Simulation summary

r²SCAN predicts that a pair made of Ge substituting for Ga and Li substituting for Ga (GeGa–LiGa) in α-gallium mononitride (charge -1) has a net atomic charge from Bader analysis for one N atom 1.2 Å from the center of the defect of -1.64 e, a net atomic charge from Bader analysis for one N atom 2.1 Å from the center of the defect of -1.61 e, a mean QTAIM charge q(N) of 2 atoms 2.6 Å from the centre of the defect of -1.65 e, a mean QTAIM charge q(Ga) of 4 atoms 2.7 Å from the centre of the defect of 1.61 e, a mean QTAIM charge q(N) of 2 atoms 3.1 Å from the centre of the defect of -1.61 e and a net atomic charge from Bader analysis for one N atom 3.4 Å from the center of the defect of -1.65 e.